DFT results

- TaMoS2Se2 in P3m1, point defect Bi_Se (next to 3 Mo), substituted fraction x = 1/8: rVV10 near-Fermi-level density of states (DOS, window half-width ≈ 0.4 eV) 0.527 states/eV per atom
- Sn3Ge5 in P-43m: DFT-LDA near-Fermi-level density of states (DOS, window half-width ≈ 0.4 eV) 0.053 states/eV per atom, mixing enthalpy (reference states: Ge and Sn, both in space group Fd-3m) 52.59 meV per atom
- YCoGa5 in P4/mmm, point defect Fe_Co, substituted fraction x = 1/4: GGA-PBE near-Fermi-level density of states (DOS, window half-width ≈ 0.4 eV) 0.359 states/eV per atom
- VMo3Te8 in Pm, P substituting for Te (site 4 of 8), 1 in 16: r2SCAN+D3(BJ) near-Fermi-level density of states (DOS, window half-width ≈ 0.4 eV) 0.386 states/eV per atom